Computed values

| crystal | space group | system | functional | remark | result |
|---|---|---|---|---|---|
| Ga₆Al₂NP₇ | Pm | neutral gallium vacancy (V(Ga)) (site 6 of 6), 32-atom simulation cell | DFT-r2SCAN | doubtful: the result may have an error that comes from the set-up or the analysis | average outward displacement of the defect's nearest neighbors 0.329 angstrom |
| Au8CuIn2 | Immm | neutral In-on-Au antisite (12-fold site), 33-atom cell | DFT-r2SCAN | - | average outward displacement of the defect's nearest neighbors 0.043 angstrom; maximum host-atom displacement 0.245 angstrom |
| KLi₆IrO₆ | R3̄m | neutral oxygen vacancy (V(O)), 28-atom simulation cell | DFT-r2SCAN | - | average outward displacement of the defect's nearest neighbors 0.041 angstrom; maximum host-atom displacement 0.552 angstrom |
| K₂CaSnO₄ | P2/m | neutral potassium on the calcium site (K(Ca)), 32-atom simulation cell | DFT-r2SCAN | - | average outward displacement of the defect's nearest neighbors 0.160 angstrom; maximum host-atom displacement 0.179 angstrom |
| VRuCoNi | Pmmm | neutral Ni vacancy, 32-atom cell | DFT-r2SCAN | doubtful | average outward displacement of the defect's nearest neighbors -0.025 angstrom; maximum host-atom displacement 0.045 angstrom |
| HfTaSnS6 | P3m1 | neutral S vacancy (site 1 of 6), 36-atom cell | r²SCAN+D3(BJ) | - | average outward displacement of the defect's nearest neighbors 0.000 angstrom; maximum host-atom displacement 0.024 angstrom |
| Cd3Zn3Se5Te | Cm | neutral Cd vacancy (site 2 of 3), 36-atom cell | DFT-r2SCAN | - | average outward displacement of the defect's nearest neighbors -0.266 angstrom; maximum host-atom displacement 0.290 angstrom |
| Nb6RuAu | Pm-3 | neutral Nb vacancy, 32-atom cell | DFT-r2SCAN | - | average outward displacement of the defect's nearest neighbors -0.023 angstrom; maximum host-atom displacement 0.160 angstrom |
| Cs₂Te₃ | Immm | neutral tellurium vacancy (V(Te)) (4-fold site), 35-atom simulation cell | DFT-r2SCAN | - | average outward displacement of the defect's nearest neighbors 0.135 angstrom; maximum host-atom displacement 0.216 angstrom |
| Sr₃Pd₈Au | C2/m | neutral strontium on the palladium site (Sr(Pd)) (7-fold site), 36-atom simulation cell | DFT-r2SCAN | - | average outward displacement of the defect's nearest neighbors 0.115 angstrom; maximum host-atom displacement 0.354 angstrom |
| HfSn2GeO8 | Immm | neutral O vacancy (next to 1 Ge, 1 Hf and 1 Sn), 24-atom cell | DFT-r2SCAN | - | average outward displacement of the defect's nearest neighbors -0.141 angstrom; maximum host-atom displacement 0.712 angstrom |
| YGaAl₆N₈ | P4̄2m | neutral gallium on the aluminum site (Ga(Al)) (site 1 of 3), 32-atom simulation cell | DFT-r2SCAN | - | average outward displacement of the defect's nearest neighbors 0.051 angstrom; maximum host-atom displacement 0.058 angstrom |
| LaRuIn | P31m | neutral lanthanum on the ruthenium site (La(Ru)) (next to 3 In and 6 La), 27-atom simulation cell | DFT-r2SCAN | - | average outward displacement of the defect's nearest neighbors 0.197 angstrom; maximum host-atom displacement 0.724 angstrom |
| ordered Cd₀.₇₅Zn₀.₂₅O | Cmmm | neutral zinc on the cadmium site (Zn(Cd)) (site 1 of 2), 32-atom simulation cell | DFT-r2SCAN | - | average outward displacement of the defect's nearest neighbors -0.150 angstrom; maximum host-atom displacement 0.272 angstrom |
| NbCl₂I₂ | Immm | neutral iodine vacancy (V(I)) (site 2 of 2), 40-atom simulation cell | r²SCAN+D3(BJ) | - | average outward displacement of the defect's nearest neighbors 0.217 angstrom; maximum host-atom displacement 0.436 angstrom |
| Ti₂BN | Cmcm | neutral nitrogen vacancy (V(N)), 32-atom simulation cell | DFT-r2SCAN | - | average outward displacement of the defect's nearest neighbors 0.058 angstrom; maximum host-atom displacement 0.144 angstrom |
| AuAlS₂ | P4₂/m | neutral aluminum vacancy (V(Al)), 32-atom simulation cell | DFT-r2SCAN | - | average outward displacement of the defect's nearest neighbors 0.070 angstrom; maximum host-atom displacement 0.238 angstrom |
| TaFePt14 | P4/mmm | neutral Fe-on-Pt antisite (site 3 of 5), 32-atom cell | DFT-r2SCAN | - | average outward displacement of the defect's nearest neighbors -0.033 angstrom; maximum host-atom displacement 0.088 angstrom |
| Ti6NO | P-31c | neutral O vacancy, 64-atom cell | DFT-r2SCAN | - | average outward displacement of the defect's nearest neighbors 0.019 angstrom; maximum host-atom displacement 0.025 angstrom |
| CaNiSi₃ | I4mm | neutral nickel on the calcium site (Ni(Ca)), 25-atom simulation cell | DFT-r2SCAN | - | average outward displacement of the defect's nearest neighbors -0.018 angstrom; maximum host-atom displacement 0.139 angstrom |
| RuSeTe | P213 | neutral Se-on-Ru antisite, 24-atom cell | DFT-r2SCAN | - | average outward displacement of the defect's nearest neighbors 0.189 angstrom; maximum host-atom displacement 0.207 angstrom |
| TiTaRu₆ | P4/mmm | neutral tantalum on the ruthenium site (Ta(Ru)) (next to 8 Ru and 4 Ti), 32-atom simulation cell | DFT-r2SCAN | - | average outward displacement of the defect's nearest neighbors 0.070 angstrom; maximum host-atom displacement 0.202 angstrom |
| σ-Ni₂P₂O₇ | - | neutral nickel vacancy (V(Ni)), 44-atom simulation cell | DFT-r2SCAN | not the ground state | average outward displacement of the defect's nearest neighbors 0.237 angstrom; maximum host-atom displacement 0.689 angstrom |
| pyrite-type SnN₂ | - | neutral nitrogen vacancy (V(N)), 24-atom simulation cell | DFT-r2SCAN | - | average outward displacement of the defect's nearest neighbors -0.030 angstrom; maximum host-atom displacement 0.053 angstrom |
| MgNi₄As₂ | P4₂/mnm | neutral nickel on the magnesium site (Ni(Mg)), 28-atom simulation cell | DFT-r2SCAN | - | average outward displacement of the defect's nearest neighbors -0.020 angstrom; maximum host-atom displacement 0.396 angstrom |
| YSc₅N₆ | P4/mmm | neutral scandium vacancy (V(Sc)) (site 2 of 3), 48-atom simulation cell | DFT-r2SCAN | - | average outward displacement of the defect's nearest neighbors 0.133 angstrom; maximum host-atom displacement 0.137 angstrom |
| Mg6Ag2Ga | P-3m1 | neutral Ag-on-Mg antisite (next to 4 Ag, 3 Ga and 7 Mg), 36-atom cell | DFT-r2SCAN | - | average outward displacement of the defect's nearest neighbors -0.014 angstrom; maximum host-atom displacement 0.258 angstrom |
| Li₃IrO₄ | P1̄ | neutral oxygen vacancy (V(O)) (next to 2 Ir and 4 Li), 32-atom simulation cell | DFT-r2SCAN | - | average outward displacement of the defect's nearest neighbors 0.022 angstrom; maximum host-atom displacement 0.171 angstrom |
| Zr₅C₄N | C2/m | neutral carbon vacancy (V(C)) (site 1 of 2), 30-atom simulation cell | DFT-r2SCAN | - | average outward displacement of the defect's nearest neighbors 0.111 angstrom; maximum host-atom displacement 0.133 angstrom |
| YScN₂ | P3̄m1 | neutral yttrium vacancy (V(Y)) (site 1 of 2), 48-atom simulation cell | DFT-r2SCAN | - | average outward displacement of the defect's nearest neighbors 0.150 angstrom; maximum host-atom displacement 0.150 angstrom |
| La₃CuAl₃Si₂ | P31m | neutral aluminum vacancy (V(Al)), 27-atom simulation cell | DFT-r2SCAN | - | average outward displacement of the defect's nearest neighbors 0.184 angstrom; maximum host-atom displacement 0.294 angstrom |
| Ga₂PBi | I4̄2d | neutral bismuth vacancy (V(Bi)), 32-atom simulation cell | DFT-r2SCAN | - | average outward displacement of the defect's nearest neighbors -0.127 angstrom; maximum host-atom displacement 0.690 angstrom |